Simulation summary

## In2B5N4As3 (Cm)
r²SCAN results
density of states within about 0.4 eV of the Fermi level: 0.167 states/eV per atom

## SrLaPt2Ga2 (P-3m1)
MACE-MPA-0 (machine-learned potential) results
shear modulus (Hill average): 19.38 GPa
Young's modulus (Hill average): 52.63 GPa
elastic constant C11: 114.1 GPa
elastic constant C12: 79.53 GPa
elastic constant C13: 48.34 GPa
elastic constant C33: 53.53 GPa

## CaMgBiBr (R-3m), using the CaMgBiI cell parameters
r2SCAN+D3(BJ) results
calculated band gap: 1.81 eV

## Ti5MoCo4 (P4/mmm)
GGA-PBEsol results
lowest optical phonon at the zone centre (negative if imaginary): 60.01 cm⁻¹

## Cd5SeTe4 (R3m), ε_biax = -2% in the (0001) plane
Stillinger-Weber (force field) results
lowest optical phonon at the zone centre (negative if imaginary): 30.92 cm⁻¹

## Nb2MoO8 (P1), ε_biax = +1.6% in the (001) plane
r²SCAN results
volume: 14.4 Å³ per atom

## 1T-PdSe2 (P-3m1), -1% uniaxial strain along [0001]
DFT-LDA results
density of states within about 0.2 eV of the Fermi level: 0.409 states/eV per atom
mean Fermi velocity: 5.891 10⁵ m/s
energy relative to the unstrained cell: 0.394 meV/atom
uniaxial stress, positive in tension: -0.685 GPa

## Mg2Al2S2Se3 (P-3m1)
r2SCAN+D3(BJ)-ATM results
mean electron effective mass: 0.39 electron masses